Simulation summary

We ran HSE06 on Y2ZnIn in Imm2 (remark: doubtful: it includes the strain energy of another functional's geometry) and found that its ΔH_f is -0.42 eV atom⁻¹. We ran r2SCAN on TiAg5 in P4/mmm and found that its ΔH_f is 0.02 eV atom⁻¹. We ran PBEsol on Cu6Pb in R-3m and found that its ΔH_f is 0.15 eV atom⁻¹. We ran LDA on NiInSn in F-43m and found that its ΔH_f is -0.26 eV atom⁻¹. We ran PBEsol on HfTi2Si3 in P-1 and found that its ΔH_f is -0.85 eV atom⁻¹. We ran MACE-MPA-0 (machine-learned potential) on PbMgSn2Te4 in Cmmm and found that its ΔH_f is -0.46 eV atom⁻¹. We ran r2SCAN on SrCuSi in P6_3/mmc and found that its ΔH_f is -0.39 eV atom⁻¹. When Hf2Ir3CuSi4 in P-4m2 is calculated with PBEsol, the ΔH_f is -0.76 eV atom⁻¹. When IrCr2AsO8 in Cmmm is calculated with PBEsol, the ΔH_f is -1.55 eV atom⁻¹. When NiPtSn8 in C222 is calculated with PBEsol, the ΔH_f is -0.25 eV atom⁻¹. We ran r2SCAN-L on La4Pt2Pd2As3P in C2 (remark: doubtful: it includes the strain energy of another functional's geometry) and found that its ΔH_f is -1.36 eV atom⁻¹. When ZnMnO2F2 in Cmmm is calculated with rVV10, the ΔH_f is -1.90 eV atom⁻¹. We ran r2SCAN on wolframite-type MgMoO4 and found that its ΔH_f is -2.54 eV atom⁻¹. In the lab, MgMoO4 (C2/m) shows a formation enthalpy of -1400.1 kJ/mol (298 K). When CoNiAl6 in R3m is calculated with SevenNet-0 (machine-learned potential), the ΔH_f is -0.06 eV atom⁻¹. When La5Bi4Sb in Immm is calculated with r2SCAN, the ΔH_f is -1.37 eV atom⁻¹. We ran LDA on SrPb2Te3 in P-3m1 (remark: doubtful: it includes the strain energy of another functional's geometry) and found that its ΔH_f is -0.78 eV atom⁻¹.